DFT results

| Compound | Symmetry | System | Theory | out-of-plane displacement of outer samarium atoms (positive away from the slab centre) [Å] |
|---|---|---|---|---|
| InPt4Sm(100) | F-43m | terminated by a half-occupied layer of Sm over 2 Pt | r2SCAN meta-GGA | -0.40 |